Computed values

We ran r2SCAN, initial state alone on tetragonal LaLuPd2Si6 (lanthanum lutetium palladium silicide) in P4mm (element: Pd) and found that its mean initial-state estimate of the Pd 3d5/2 binding energy is 337.09 eV and its range of the initial-state estimates of Pd 3d5/2 over the sites is 0.25 eV.
When tetragonal Pd-Cu-Be compound PdCuBe in P4/mmm (element: Pd) is calculated with r2SCAN, initial state alone, the mean initial-state estimate of the Pd 3d5/2 binding energy is 336.22 eV and the range of the initial-state estimates of Pd 3d5/2 over the sites is 1.36 eV.
When LaThPd2Si6 in P4mm (element: Pd) is calculated with r2SCAN, initial state alone, the mean initial-state estimate of the Pd 3d5/2 binding energy is 337.13 eV and the range of the initial-state estimates of Pd 3d5/2 over the sites is 0.14 eV.
When tetragonal Pd-Au-Al compound PdAuAl in P4/mmm (element: Pd) is calculated with r2SCAN, initial state alone, the mean initial-state estimate of the Pd 3d5/2 binding energy is 336.05 eV and the range of the initial-state estimates of Pd 3d5/2 over the sites is 1.63 eV.
We ran r2SCAN, initial state alone on hexagonal La-Pd-Al compound LaPd2Al3 in P6/mmm (element: Pd) and found that its mean initial-state estimate of the Pd 3d5/2 binding energy is 335.92 eV and its range of the initial-state estimates of Pd 3d5/2 over the sites is 0.00 eV.
We ran r2SCAN, initial state alone on ZrNiAl-type AlPdY (element: Pd) and found that its mean initial-state estimate of the Pd 3d5/2 binding energy is 336.15 eV and its range of the initial-state estimates of Pd 3d5/2 over the sites is 0.16 eV.